Calculated properties

r2SCAN+rVV10 run on H2S (Pbcm) finished: NN H–S separation = 1.35 angstrom
r2SCAN+U shifted to the HSE06 gap run on CrO(OH) (Pmn21) finished: zero-frequency electronic refractive index = 2.08, high-frequency dielectric constant = 4.32, refractive index n (λ = 589 nm) = 2.13, Δn (long-wavelength limit) = 0.015, birefringence Δn at 589 nm = 0.018, Abbe number Vd = 31; vs observed: CrO(OH) (R-3m): refractive index = 1.975 (at 589 nm, least principal value)
r²SCAN run on Sc2RhAl (Fm-3m) finished: reflection dip wavelength λ_dip = 580 nm, reflectivity at the dip = 28 %
r²SCAN run on ScGe2TaO8 (I-4m2) finished: K0 = 222 GPa